DFT results

- I-42m Cu2CdSiTe4(001) on Fm-3m PbS(100): r2SCAN+rVV10 with HSE06 band edges (remark: this method missed its lab check) conduction band offset Ec(Cu2CdSiTe4) − Ec(PbS) 1.14 eV